formula, case, functional, remark, "Arrhenius activation energy E_a,des for desorption of the intact molecule, T = 250 °C [eV]", log10 of the first-order rate constant for molecular desorption in s⁻¹ at 150 °C, log10 of the first-order rate constant for molecular desorption in s⁻¹ at 250 °C, log10 of the first-order rate constant for molecular desorption in s⁻¹ at 350 °C
amorphous HfO2 with 6.7 OH per nm², "trimethylgallium adsorbed on a full inhibitor layer of aniline (bound by aniline + OH* → C6H6N* + H2O; 4.2 per nm²), less one molecule per cell,, 1.19 nm² cell", transition-state theory on rev-vdW-DF2//r2SCAN+rVV10, not checked against measurements; one patch of a glass that a learned potential made; with estimated vibrations, 0.45, 10.7, 11.8, 12.5